DFT results

formula & system & theory & remark & result \\
\hline
amorphous Ga-Zn oxide (Ga:Zn = 1:5) & Zn atom (bonded to 4 O; 3.69 Å from the defect) at interstitial H (charge +1; as a hydroxyl; nearest metals Zn at 2.4 Å, Zn at 2.5 Å, Zn at 2.6 Å, Zn at 2.6 Å and Ga at 2.8 Å) & HSE06 on r2SCAN geometries & such values missed their lab check; a learned potential made the glass & ⁶⁷Zn C_Q 17.2 MHz \\
a-In–Ga–Zn–O with cation ratio In:Ga:Zn = 1:3:6 & Zn atom (bonded to 4 O; 3.59 Å from the defect) at an O vacancy holding one H (charge -1; as H on metal; the missing O was bonded to 1 Ga and 2 Zn; nearest metals Ga at 1.8 Å, Zn at 1.9 Å, Zn at 2.5 Å, Ga at 2.9 Å and Zn at 3.4 Å) & LAK on r2SCAN geometries & such values missed their lab check; a learned potential made the glass; it may ionize in a larger cell; metals trap two of the electrons, and in HSE06 such forms are almost never as stable as charge +1 & ⁶⁷Zn C_Q -17.5 MHz \\
amorphous ternary oxide containing gallium and zinc in a mole ratio of 1 to 2 & Zn atom (bonded to 4 O; 3.26 Å from the defect) at an O vacancy (charge 0; the missing O was bonded to 4 Zn; nearest metals Zn at 1.7 Å, Zn at 1.8 Å, Zn at 2.0 Å, Zn at 3.1 Å and Zn at 3.3 Å) & HSE06 on r2SCAN geometries & such values missed their lab check; a learned potential made the glass & ⁶⁷Zn C_Q -10.7 MHz \\
a-In–Ga–Zn–O with cation ratio In:Ga:Zn = 2:1:3 & Zn atom (bonded to 4 O; 2.61 Å from the defect) at interstitial H (charge +1; as a hydroxyl; nearest metals Ga at 2.4 Å, In at 2.5 Å, Zn at 2.6 Å, Zn at 2.7 Å and In at 3.2 Å) & DFT (r2SCAN) & such values missed their lab check; a learned potential made the glass; includes a lasting rearrangement of the glass & ⁶⁷Zn C_Q -16.5 MHz; EFG tensor asymmetry 0.18 \\
amorphous ternary oxide containing gallium and zinc in a mole ratio of 1 to 1 & Zn atom (bonded to 4 O; 2.64 Å from the defect) at interstitial H (charge -1; as a hydroxyl; nearest metals Zn at 2.3 Å, Zn at 2.5 Å, Zn at 2.6 Å, Zn at 2.6 Å and Ga at 2.8 Å) & DFT (r2SCAN) & such values missed their lab check; a learned potential made the glass; metals trap two of the electrons & ⁶⁷Zn C_Q 30.7 MHz; EFG tensor asymmetry 0.85 \\
amorphous InGaZnO$_4$ cooled from the melt at 270 K/ps & Zn atom (bonded to 4 O; 2.58 Å from the defect) at interstitial H (charge +1; as a hydroxyl; nearest metals Zn at 2.6 Å, In at 2.6 Å, In at 2.7 Å, Zn at 2.9 Å and Ga at 3.2 Å) & HSE06 on r2SCAN geometries & such values missed their lab check; a learned potential made the glass; includes a lasting rearrangement of the glass & ⁶⁷Zn C_Q -14.1 MHz \\
amorphous ternary oxide containing gallium and zinc in a mole ratio of 2 to 1 & Zn atom (bonded to 4 O at 1.96 to 2.05 Å), undefected host, quenched structure no. 4 & HSE06 on r2SCAN geometries & such values missed their lab check; a learned potential made the glass; the sign means little, as η is near 1 & ⁶⁷Zn C_Q -17.7 MHz \\
a-In–Ga–Zn–O with cation ratio In:Ga:Zn = 1:1:4 & Zn atom (bonded to 4 O at 1.90 to 2.06 Å), undefected host, quenched structure no. 5 & HSE06 on r2SCAN geometries & such values missed their lab check; a learned potential made the glass & ⁶⁷Zn C_Q -21.8 MHz \\
amorphous In-Zn oxide (In:Zn = 1:2) & Zn atom (bonded to 4 O; 3.83 Å from the defect) at an O vacancy (charge +2; the missing O was bonded to 3 In and 1 Zn; nearest metals In at 2.2 Å, Zn at 2.2 Å, In at 2.5 Å, In at 2.5 Å and Zn at 3.2 Å) & DFT (r2SCAN) & such values missed their lab check; a learned potential made the glass; includes a lasting rearrangement of the glass & ⁶⁷Zn C_Q 20.8 MHz; EFG tensor asymmetry 0.75 \\
a-In–Ga–Zn–O with cation ratio In:Ga:Zn = 2:3:1 & Zn atom (bonded to 4 O; 2.84 Å from the defect) at interstitial H (charge -1; as a hydroxyl; nearest metals Ga at 2.4 Å, Ga at 2.8 Å, Zn at 2.8 Å, In at 2.9 Å and In at 3.1 Å) & DFT (r2SCAN) & such values missed their lab check; a learned potential made the glass; it may ionize in a larger cell; metals trap two of the electrons, and in HSE06 such forms are almost never as stable as charge +1; includes a lasting rearrangement of the glass & ⁶⁷Zn C_Q 17.7 MHz; EFG tensor asymmetry 0.45 \\
amorphous In-Zn oxide (In:Zn = 1:5) & Zn atom (bonded to 4 O; 3.95 Å from the defect) at interstitial H (charge -1; as H on metal; nearest metals Zn at 1.6 Å, In at 1.9 Å, Zn at 2.2 Å, Zn at 3.1 Å and In at 3.2 Å) & HSE06 on r2SCAN geometries & such values missed their lab check; a learned potential made the glass; usually not the lowest form at this charge; includes a lasting rearrangement of the glass; the sign means little, as η is near 1 & ⁶⁷Zn C_Q 23.2 MHz \\
amorphous ternary oxide containing indium and zinc in a mole ratio of 2 to 1 & Zn atom (bonded to 4 O; 3.51 Å from the defect) at an O vacancy holding one H (charge -1; as H on metal; the missing O was bonded to 3 In; nearest metals In at 1.7 Å, In at 1.9 Å, In at 2.2 Å, In at 3.3 Å and In at 3.7 Å) & LAK on r2SCAN geometries & such values missed their lab check; a learned potential made the glass; it may ionize in a larger cell; metals trap two of the electrons, and in HSE06 such forms are almost never as stable as charge +1 & ⁶⁷Zn C_Q 19.6 MHz \\
a-In–Ga–Zn–O with cation ratio In:Ga:Zn = 5:1:6 & Zn atom (bonded to 4 O; 2.88 Å from the defect) at interstitial H (charge +1; as a hydroxyl; nearest metals Ga at 2.4 Å, In at 2.6 Å, Zn at 2.9 Å, In at 3.1 Å and In at 3.2 Å) & HSE06 on r2SCAN geometries & such values missed their lab check; a learned potential made the glass & ⁶⁷Zn C_Q -14.2 MHz \\
amorphous ternary oxide containing gallium and zinc in a mole ratio of 5 to 1 & Zn atom (bonded to 4 O; 3.74 Å from the defect) at an O vacancy (charge 0; the missing O was bonded to 2 Ga and 1 Zn; nearest metals Zn at 1.6 Å, Ga at 1.7 Å, Ga at 1.7 Å, Ga at 3.2 Å and Ga at 3.7 Å) & DFT (r2SCAN) & such values missed their lab check; a learned potential made the glass & ⁶⁷Zn C_Q 15.9 MHz; EFG tensor asymmetry 0.65 \\
a-In–Ga–Zn–O with cation ratio In:Ga:Zn = 1:2:1 & Zn atom (bonded to 4 O; 3.44 Å from the defect) at interstitial H (charge +1; as a hydroxyl; nearest metals Ga at 2.4 Å, Zn at 2.6 Å, Ga at 2.7 Å, Ga at 3.3 Å and In at 3.4 Å) & LAK on r2SCAN geometries & such values missed their lab check; a learned potential made the glass & ⁶⁷Zn C_Q 44.7 MHz \\
amorphous ternary oxide containing indium and zinc in a mole ratio of 1 to 3 & Zn atom (bonded to 4 O; 3.87 Å from the defect) at an O vacancy with one H 2.4 Å away (charge -1; as H on metal; the missing O was bonded to 1 In and 3 Zn; the metals nearest to the vacant site are In at 1.7 Å, Zn at 1.8 Å, Zn at 2.0 Å, Zn at 2.3 Å and In at 3.3 Å) & HSE06 on r2SCAN geometries & such values missed their lab check; a learned potential made the glass; it may ionize in a larger cell; metals trap two of the electrons, and in HSE06 such forms are almost never as stable as charge +1 & ⁶⁷Zn C_Q 15.4 MHz \\
a-In–Ga–Zn–O with cation ratio In:Ga:Zn = 3:2:1 & Zn atom (bonded to 4 O; 2.59 Å from the defect) at interstitial H (charge -1; as a hydroxyl; nearest metals Ga at 2.3 Å, Zn at 2.6 Å, In at 2.7 Å, Ga at 2.7 Å and Ga at 3.0 Å) & LAK on r2SCAN geometries & such values missed their lab check; a learned potential made the glass; it may ionize in a larger cell; metals trap two of the electrons, and in HSE06 such forms are almost never as stable as charge +1 & ⁶⁷Zn C_Q 26.5 MHz \\
amorphous ternary oxide containing indium and zinc in a mole ratio of 1 to 1 & Zn atom (bonded to 4 O; 3.53 Å from the defect) at an O vacancy holding one H (charge +1; as H on metal; the missing O was bonded to 1 In and 2 Zn; nearest metals Zn at 1.8 Å, Zn at 1.9 Å, In at 2.4 Å, In at 3.4 Å and Zn at 3.5 Å) & HSE06 on r2SCAN geometries & such values missed their lab check; a learned potential made the glass & ⁶⁷Zn C_Q 11.9 MHz \\
a-In–Ga–Zn–O with cation ratio In:Ga:Zn = 1:1:2 & Zn atom (bonded to 4 O; 3.86 Å from the defect) at an O vacancy (charge +2; the missing O was bonded to 1 Ga and 3 Zn; nearest metals Zn at 2.1 Å, Zn at 2.3 Å, Ga at 2.9 Å, Zn at 2.9 Å and Zn at 3.4 Å) & DFT (r2SCAN) & such values missed their lab check; a learned potential made the glass & ⁶⁷Zn C_Q 34.0 MHz; EFG tensor asymmetry 0.35 \\
a-In–Ga–Zn–O with cation ratio In:Ga:Zn = 2:1:2 & Zn atom (neighbours O at 1.90, 1.97 and 1.99 Å; H at 1.84 Å; nearest metal In at 2.97 Å; 1.84 Å from the defect) at an O vacancy holding two H (charge +2; as one H on metal and a hydroxyl; the missing O was bonded to 3 In and 1 Zn; nearest metals Zn at 1.9 Å, In at 2.1 Å, In at 2.2 Å, Ga at 3.7 Å and In at 3.8 Å) & LAK on r2SCAN geometries & such values missed their lab check; a learned potential made the glass & ⁶⁷Zn C_Q -23.4 MHz; EFG tensor asymmetry 0.86 \\